tetragonal SrTiO3(001) (clean, TiO2-terminated), etch step *OH + *OH → *O + H2O(g) (H2O forming from OH and a neighbouring OH; once the site has reacted with 2 HCl), 1.21 nm² slab cell
functional: rev-vdW-DF2//r2SCAN+rVV10
remark: not checked against measurements; a better way to the gas may need less; the initial surface may have a lower form
overall barrier (largest rise from any state to a later one, desorption included): 1.73 eV